Relaxed structures from a DFT study of Li on Ga's site next to Ti on Ga's site in Ga2O3 (C2/m); on the Ga site with 4 O at a mean 1.84 Å and the Ga site with 6 O at a mean 2.00 Å

They can include metastable forms, forms that only their symmetry keeps from distorting, and reference structures, such as a clean host or a free molecule. Many lattices were held, and may come from another functional. Learned potentials proposed many of the starting structures, and made any amorphous part.

A supercell with the defect (66 Ga, 1 Li, 102 O and 1 Ti atoms, charge +1, net moment 2 μB), relaxed in HSE06:
170
Lattice="-3.3507 -4.5598 -11.2842 -1.3888 -12.1593 5.641 -10.8679 6.0797 -5.6454" pbc="T T T"
Ga -13.52 1.518 -15.264
O -13.056 -4.56 -13.496
O -13.05 -1.517 -13.495
O -13.05 1.53 -13.495
Ga -10.175 -3.041 -12.956
Ga -10.181 -0.005 -12.959
O -9.194 -1.52 -12.662
O -9.2 -4.561 -12.627
Ga -13.415 -6.074 -12.359
Ga -13.396 -3.035 -12.341
Ga -13.387 0.006 -12.335
O -11.515 -6.107 -11.673
O -11.511 0 -11.651
O -5.398 -4.562 -11.633
O -11.51 -3.049 -11.646
O -13.569 -7.606 -10.9
O -7.45 -6.082 -10.909
O -13.555 -4.58 -10.919
O -7.452 -3.044 -10.915
O -13.554 -1.531 -10.92
Ga -11.67 -10.652 -10.282
Ga -11.681 -4.534 -10.263
Ga -5.552 -6.083 -10.234
Ga -5.568 -3.047 -10.23
Ga -11.676 -1.506 -10.238
Ga -11.685 1.534 -10.228
Ti -11.704 -7.525 -10.142
O -9.778 -7.596 -9.876
O -3.638 -6.079 -9.912
O -9.772 -1.521 -9.914
O -9.765 1.52 -9.932
O -9.793 -4.566 -9.85
Ga -8.759 -9.128 -9.627
Ga -8.765 -6.067 -9.608
Ga -8.788 -3.038 -9.622
Ga -8.784 -0.001 -9.629
O -12.029 -12.138 -9.094
O -11.979 -9.064 -9.058
O -5.896 -7.603 -9.073
O -11.978 -6.119 -9.127
O -5.912 -4.571 -9.07
O -12.008 -3.05 -9.074
O -5.896 -1.523 -9.078
O -12.018 0.008 -9.077
O -11.979 3.073 -9.09
O -8.329 -12.153 -7.855
O -8.332 -0.003 -7.855
O -8.362 -9.098 -7.844
O -8.372 -6.084 -7.825
O -8.352 -3.058 -7.841
Ga -5.432 -10.642 -7.304
Ga -11.606 -9.147 -7.255
Ga -5.4 -7.605 -7.31
Ga -5.415 -4.567 -7.309
Ga -11.624 -3.008 -7.297
Ga -5.432 -1.514 -7.302
Ga -11.564 0.01 -7.3
Ga -11.564 3.049 -7.308
Li -11.726 -6.071 -7.237
O -4.449 -12.164 -7.014
O -10.583 -10.64 -7.027
O -4.431 -9.13 -7.015
O -4.425 -6.081 -7.016
O -4.455 -3.041 -7.021
O -10.587 -1.52 -7.015
O -10.577 1.528 -7.017
O -10.568 4.562 -7.015
O -10.587 -7.607 -6.871
O -10.589 -4.544 -6.897
Ga -8.669 -13.676 -6.695
Ga -8.663 -10.642 -6.69
Ga -8.593 -4.559 -6.653
Ga -2.56 -3.035 -6.68
Ga -8.67 -1.518 -6.691
Ga -8.667 1.521 -6.702
Ga -8.586 -7.6 -6.647
O -6.783 -13.683 -6.012
O -6.775 -10.639 -6.013
O -12.934 -9.129 -6.004
O -6.736 -7.603 -6.007
O -6.745 -4.566 -6
O -6.778 -1.519 -6.011
O -6.784 1.524 -6.016
O -13.006 -6.079 -5.916
O -8.833 -12.158 -5.286
O -8.801 -9.125 -5.281
O -8.78 -6.08 -5.281
O -2.7 -4.566 -5.273
O -8.807 -3.039 -5.276
O -2.748 -1.561 -5.269
O -8.834 -0.001 -5.287
O -8.828 3.047 -5.29
Ga -6.947 -12.164 -4.599
Ga -6.917 -9.134 -4.586
Ga -13.111 -7.551 -4.627
Ga -6.905 -6.08 -4.572
Ga -6.93 -3.034 -4.587
Ga -6.95 0.003 -4.605
Ga -6.955 3.04 -4.599
O -11.104 -7.61 -4.488
O -11.108 -4.55 -4.475
O -5.043 -15.213 -4.28
O -5.036 -12.157 -4.283
O -5.014 -9.123 -4.276
O -5.01 -6.085 -4.263
O -5.038 -3.048 -4.252
O -11.156 -1.514 -4.276
O -5.05 0.005 -4.257
O -11.154 1.526 -4.27
Ga -4.084 -13.686 -3.975
Ga -4.038 -10.646 -3.976
Ga -10.156 -9.132 -4.002
Ga -4.025 -7.606 -3.975
Ga -10.163 -6.078 -4.041
Ga -4.033 -4.559 -3.974
Ga -10.165 -3.027 -3.998
Ga -4.065 -1.518 -3.973
Ga -10.169 0.006 -3.987
Ga -10.163 3.043 -3.985
O -7.28 -10.647 -3.436
O -7.273 -7.604 -3.443
O -7.278 -4.56 -3.432
O -7.287 -1.518 -3.439
O -7.295 1.522 -3.44
O -9.767 -6.084 -2.256
O -3.59 -13.69 -2.215
O -3.584 -10.634 -2.208
O -9.731 -9.11 -2.229
O -3.578 -7.605 -2.2
O -3.575 -4.558 -2.201
O -9.738 -3.051 -2.218
O -3.601 -1.516 -2.199
O -3.602 1.523 -2.204
Ga -6.818 -10.648 -1.661
Ga -6.82 -7.598 -1.671
Ga -6.82 -4.562 -1.66
Ga -6.812 -1.525 -1.676
O -5.824 -12.161 -1.37
O -5.848 -9.118 -1.377
O -5.833 -6.08 -1.37
O -11.956 -4.553 -1.373
O -5.839 -3.044 -1.346
Ga -10.058 -7.601 -1.064
Ga -10.055 -4.571 -1.064
Ga -3.897 -12.16 -1.048
Ga -3.949 -9.124 -1.038
Ga -3.919 -6.084 -1.049
Ga -3.921 -3.039 -1.049
Ga -3.93 0.004 -1.048
O -2.062 -9.105 -0.361
O -8.175 -7.586 -0.389
O -2.036 -6.074 -0.358
O -8.174 -4.568 -0.374
O -2.037 -3.031 -0.363
O -4.139 -10.592 0.373
O -4.098 -7.586 0.37
O -10.21 -6.06 0.361
O -4.088 -4.552 0.365
Ga -2.24 -10.678 1.015
Ga -2.194 -4.562 1.047
Ga -2.208 -7.606 1.054
O -6.446 -9.102 1.374
O -6.428 -6.065 1.372
Ga -5.461 -10.627 1.664
Ga -5.442 -7.594 1.657
O -2.503 -9.144 2.194
O -2.546 -6.079 2.209
O -2.505 -12.155 2.251
Ga -2.08 -12.154 4.017
Ga -2.091 -9.124 3.976
